Crystal  Space group  System  Method  Largest Ti–ligand distance in the first coordination shell [Å]  Relative change in volume ΔV/V0 [%]
Zr₂TiNb₆  Fmmm  under an applied pressure of 3 GPa  r2SCAN  3.294  -2.172